{"compound": "SbOCl3", "space_group": "P42/mnm", "system": "1.5 GPa", "method": "rev-vdW-DF2", "mean electron effective mass [m_e]": 1.27}